DFT results

[LDA] Zn3SeTe2 (I-4m2): wavenumber of the lowest-lying optical phonon at the Brillouin zone centre (negative if imaginary) = 44.18 cm^-1
[EAM (force field)] Pd4W (I4/m): wavenumber of the lowest-lying optical phonon at the Brillouin zone centre (negative if imaginary) = 109.1 cm^-1
[r2SCAN+D3(BJ)-ATM] C12H30I4N2 (C2/m), 6 GPa: wavenumber of the lowest-lying optical phonon at the Brillouin zone centre (negative if imaginary) = -33.75 cm^-1, relative permittivity ε_r (electronic contribution, averaged over directions) = 4.062, orientationally averaged refractive index in the long-wavelength limit = 2.015
[LDA] NbCdF6 (Fm-3m): wavenumber of the lowest-lying optical phonon at the Brillouin zone centre (negative if imaginary) = -60.19 cm^-1
[SevenNet-l3i5 (machine-learned potential)] FeY2O4 (I4/mmm): wavenumber of the lowest-lying optical phonon at the Brillouin zone centre (negative if imaginary) = -146.8 cm^-1
[PET-OMat-S (machine-learned potential)] Cu4Ag3Rh (Pmm2): wavenumber of the lowest-lying optical phonon at the Brillouin zone centre (negative if imaginary) = 86.48 cm^-1
[HSE06] MoTa4Ti (F-43m): wavenumber of the lowest-lying optical phonon at the Brillouin zone centre (negative if imaginary) = -58.18 cm^-1
[PBEsol] GaSc3O (C2/c): wavenumber of the lowest-lying optical phonon at the Brillouin zone centre (negative if imaginary) = 77.81 cm^-1
[MACE-MPA-0 (machine-learned potential)] Ga2In5SbN8 (P3m1): wavenumber of the lowest-lying optical phonon at the Brillouin zone centre (negative if imaginary) = 22.37 cm^-1
[PBEsol] TaPt3 (I4/mmm): wavenumber of the lowest-lying optical phonon at the Brillouin zone centre (negative if imaginary) = 76.39 cm^-1
[PBEsol] Tl2ZnSnSe4 (I-42m): wavenumber of the lowest-lying optical phonon at the Brillouin zone centre (negative if imaginary) = 23.83 cm^-1
[SevenNet-0 (machine-learned potential)] Ga5InN3As3 (Pmm2): wavenumber of the lowest-lying optical phonon at the Brillouin zone centre (negative if imaginary) = 45.85 cm^-1
[SevenNet-l3i5 (machine-learned potential)] In2Sc2La2O (I4/mmm): wavenumber of the lowest-lying optical phonon at the Brillouin zone centre (negative if imaginary) = -95.45 cm^-1
[MACE-MPA-0 (machine-learned potential)] NbTiSrNaO6 (F-43m): wavenumber of the lowest-lying optical phonon at the Brillouin zone centre (negative if imaginary) = -149.9 cm^-1
[optB86b-vdW] CO2 (carbon dioxide) (Pbcn): wavenumber of the lowest-lying optical phonon at the Brillouin zone centre (negative if imaginary) = -33.14 cm^-1
[PBEsol] Sn3Cu2AuPd6 (Pmmm): wavenumber of the lowest-lying optical phonon at the Brillouin zone centre (negative if imaginary) = 54.37 cm^-1
[SevenNet-l3i5 (machine-learned potential)] Fe4VHf3 (P4/mmm): wavenumber of the lowest-lying optical phonon at the Brillouin zone centre (negative if imaginary) = 38.80 cm^-1
[PBEsol] NaGaBi (C2/m): wavenumber of the lowest-lying optical phonon at the Brillouin zone centre (negative if imaginary) = 46.29 cm^-1
[SevenNet-0+D3(BJ) (machine-learned potential)] C4H6O (C2/c) (remark: doubtful: it relaxed to a cell whose proportions differ from the given one's by over 8%): wavenumber of the lowest-lying optical phonon at the Brillouin zone centre (negative if imaginary) = 38.05 cm^-1
[SevenNet-0 (machine-learned potential)] GdBaO6I (P312): wavenumber of the lowest-lying optical phonon at the Brillouin zone centre (negative if imaginary) = 53.62 cm^-1
[PBEsol] Zn3MgPo4 (P-43m): wavenumber of the lowest-lying optical phonon at the Brillouin zone centre (negative if imaginary) = 33.28 cm^-1
[MACE-MPA-0 (machine-learned potential)] Sc8MnCu2 (C2/m): wavenumber of the lowest-lying optical phonon at the Brillouin zone centre (negative if imaginary) = 60.36 cm^-1
[rVV10] Sn3ZrSSe7 (Cm): wavenumber of the lowest-lying optical phonon at the Brillouin zone centre (negative if imaginary) = 22.94 cm^-1
[PBEsol] Hg4MgSTe4 (I-4m2): wavenumber of the lowest-lying optical phonon at the Brillouin zone centre (negative if imaginary) = 13.88 cm^-1